| compound | space group | system | theory | remark | formation energy [eV] |
|---|---|---|---|---|---|
| AgInSn | P2/m | neutral vacancy on the tin sublattice, 24-site supercell, all Δμ = 0 relative to the elemental phases | PBEsol | - | 0.72 |
| Sc6AsP2Sb3 | C2/m | neutral O interstitial, 36-atom cell, from the pure elements | MACE-MPA-0 (machine-learned potential) | - | -2.30 |
| CdZn5S6 | R3 | neutral lithium interstitial, 24-site supercell, all Δμ = 0 relative to the elemental phases | HSE06 | doubtful: it includes the strain energy of another functional's geometry | 1.35 |
| Cr4AlTe8 | F-43m | neutral vacancy on the chromium sublattice, 26-site supercell, all Δμ = 0 relative to the elemental phases | MACE-MPA-0 (machine-learned potential) | - | 1.68 |